DFT results

- an adatom of Fe on free-standing monolayer h-BN: r2SCAN+rVV10 most stable charge with Fermi level in mid gap 0.00 e
- the reaction MoO2Br2* + SiH3* → MoO2Br* + SiH3Br* on Mo/Si-terminated tetragonal MoSi2(110): RPBE//rev-vdW-DF2 (remark: this method puts whole depositions too far uphill) reaction energy (each species adsorbed separately) 0.11 eV
- amorphous indium gallium zinc oxide with an atomic ratio of In:Ga:Zn = 1:1:2, O atom (bonded to 1 Ga and 2 Zn; 2.71 Å from the defect) at an O vacancy with one H 3.1 Å away (charge -1; as H on metal; the missing O was bonded to 1 In, 1 Ga and 2 Zn; the metals nearest to the vacant site are In at 1.7 Å, In at 2.1 Å, Zn at 2.2 Å, Ga at 2.7 Å and Zn at 3.2 Å): r2SCAN (remark: such values missed their lab check; a learned potential made the glass; metals trap two of the electrons, and in HSE06 such forms are almost never as stable as charge +1; includes a lasting rearrangement of the glass) quadrupole coupling C_Q of ¹⁷O 5.33 MHz, field-gradient asymmetry η 0.41
- aminated monoclinic HfO2(001) with 3.8 bridging NH2 and 3.8 bridging OH per nm², band of the bend of OH bonded to two Hf (the higher in wavenumber of 2 such; one mode per cell) at the reacting site before the step N-H* + SiMe3(NMe2) → N-SiMe3* + HNMe2, computational cell 1.1 nm² in area: rev-vdW-DF2 (remark: not checked against measurements) infrared intensity (per cell, field normal to the surface) 0.2 km/mol
- Si0.5Ge0.5(100)-(2×1), with one H on each dimer atom, gain peak (mostly the symmetric C-H stretch of CH3 bonded to C) in the infrared difference spectrum (after less before, reacting groups only, field normal to the surface, 20 cm-1 line width) of the step Si-H* + Hf(NEtMe)4 → Si-Hf(NEtMe)3* + HNEtMe, 1.2 nm² cell: r2SCAN+rVV10 (remark: one random arrangement of the alloy; the product may have lower forms) harmonic wavenumber 3008 cm-1
- InAs (F-43m) with Ga replacing 3.12% of the In atoms (5.6×10²⁰ cm⁻³), periodic dopant array, charge state q = 0, cell fixed to the undoped r2SCAN+rVV10 lattice, no SOC: HSE06 on r2SCAN geometries (remark: this method missed its lab check) theoretical change in the band gap on doping (between the host-like band edges) -0.025 eV
- amorphous In-Ga-Zn oxide (In:Ga:Zn = 3:2:1), In atom (neighbours O at 2.10, 2.12, 2.14, 2.15 and 2.18 Å; nearest metal Zn at 3.10 Å; 4.58 Å from the defect) at an O vacancy with one H 3.3 Å away (charge 0; as H on metal; the missing O was bonded to 1 Ga and 3 Zn; the metals nearest to the vacant site are Ga at 1.7 Å, In at 1.9 Å, Zn at 2.2 Å, Ga at 3.3 Å and In at 3.8 Å): LAK on r2SCAN geometries (remark: not checked against measurements; a learned potential made the glass; the isotropic part lacks core polarization; this form is never the stable one in HSE06) isotropic ¹¹⁵In hyperfine coupling 68.9 MHz, principal ¹¹⁵In hyperfine value (smallest in size) 66.0 MHz, principal ¹¹⁵In hyperfine value (middle in size) 66.4 MHz, principal ¹¹⁵In hyperfine value (largest in size) 74.2 MHz
- aqueous [Ba(H2PO4)(H2O)8]⁺, capped square antiprismatic, singlet, ligand bound by 1 phosphoryl O, protonated at phosphoryl O ×2; ligand, in any protonation state: phosphate: ωB97M-V/SMD//B3LYP-D4 with no outer waters HOMO energy -10.620 eV, LUMO energy (may be a diffuse state) 0.272 eV, continuum solvation energy -387.4 kJ/mol, dipole moment (about the center of mass) 20.82 D
- amorphous indium-zinc oxide (5:1 In:Zn), Zn atom (neighbours O at 1.93, 2.01, 2.04, 2.16 and 2.26 Å; nearest metal Zn at 2.84 Å; 2.36 Å from the defect) at interstitial H (charge +1; as a hydroxyl; nearest metals Zn at 2.4 Å, In at 2.6 Å, Zn at 2.7 Å, In at 2.7 Å and In at 2.8 Å): r2SCAN ΔSCF (remark: not checked against measurements; a learned potential made the glass; without the cell's charged background, about 0.2 eV higher per unit of positive charge) core-level Zn 2p binding-energy shift (relative to its element's mean in the defect-free film) 0.35 eV
- amorphous phase of Hf2Si2O5N2, reaction Si-O + H2 → Si-H + H-O of one molecule with one Si-O bond, at one 1.66 Å bond picked as typical, with the attacked Si bonded to 2 O and 2 N, and the leaving O to 1 Si and 2 Hf at angles of 92° and 97° to the bond, at the transition state: r2SCAN+rVV10 (remark: a learned potential made the glass; other bonds change too; the highest of 2 saddles) Bader charge of the attacked Si 3.12 e, Bader charge of the leaving O -1.45 e, Bader charge of the molecule's attacking H -0.66 e, Bader charge of the transferred H 0.56 e
- AlAs in F-43m, interstitial Zn at the Al core of the 90° Shockley partial, Burgers vector 1/6⟨112⟩, line along ⟨110⟩, glide plane (111), core structure: glide set, with the double-period reconstruction, one defect per 16.1 Å of line: r2SCAN (remark: this method missed its lab check in Si; includes the potential of a charged line, which depends on the cell) binding energy to the dislocation (positive if they attract, charge +2) 1.67 eV, binding energy to the dislocation (positive if they attract, charge +1) 1.31 eV
- VN in P-6m2, Cd migration by the vacancy mechanism, on V's site, paired with a vacancy of V: RPBE on r2SCAN geometries (remark: not checked against measurements; a structure wasn't relaxed in its final electronic state) solute-vacancy binding energy (positive if they attract) 0.63 eV